## tetragonal BaSc4Ru4 [I4/mmm]
r2SCAN results
shear modulus: 39 GPa
Young's modulus: 103 GPa

## Ti7V2Sn2C8 [P-3m1]
r2SCAN results
mean surface energy of the equilibrium shape: 1.16 J/m²
share of the equilibrium shape on its main form of face: 65 %
flatness of the equilibrium shape: 3.55
elongation of the equilibrium shape: 1
formation energy of a 5 nm particle: -0.631 eV per atom

## triclinic Hg2Mo3I8 [P-1]
vdW-DF3-opt2 results
density: 6.43 g/cm³
energy above competing phases: 15 meV/atom

## NiGa3V4O16 [P-1]
r2SCAN+U results
shear modulus: 61 GPa
Young's modulus: 153 GPa